Within r2SCAN meta-GGA, Mn2Ag2AsS6 (C2/m) (remark: not the ground state) is found to have a density of states within about 0.4 eV of the Fermi level of 0.374 states/eV per atom, a spin polarisation near the Fermi level of 45.00 % and a largest spin moment on one atom of 3.321 μB.

RuIr3 (P-6m2) was studied in r2SCAN meta-GGA, where its density of states within about 0.4 eV of the Fermi level equals 0.993 states/eV per atom.

the Zr8Sn(110) surface (I4/mmm) (6.8 Å slab) was studied in DFT (PBEsol), where its work function equals 4.04 eV.

Within vdW-DF3-opt1, Bi substituting for Ge in a sheet of Ge2PtSe2Te2 (1 in 10) (remark: doubtful) is found to have a work function of 5.30 eV.

La-site Pb (site 1 of 2) in C-type La2O3 (on 1 of 16 sublattice sites) was studied in HSE06 hybrid DFT, where its theoretical widest gap near the Fermi level equals 2.742 eV, its theoretical gap between filled and empty levels equals 1.005 eV, its net spin moment of the cell equals 1 μB and its largest spin moment on one atom equals 0.257 μB. Measurements on La2O3 (C-form, Ia-3) find an optical gap of 5.6 eV (film, onset of strong absorption, UV absorption edge).

Pt-site Ti in Pt2Al3 (P-3m1) (on 1 of 18 sublattice sites) was studied in rev-vdW-DF2 (remark: doubtful: it includes the strain energy of another functional's geometry), where its substitution energy equals 3.65 eV.

Mo4WAl (C2/m) was studied in SevenNet-0 (machine-learned potential), where its formation energy equals -0.08 eV/atom.

Cd2HgSe2Te (Imm2) was studied in optB86b-vdW (remark: doubtful: it includes the strain energy of another functional's geometry), where its formation energy equals -0.36 eV/atom.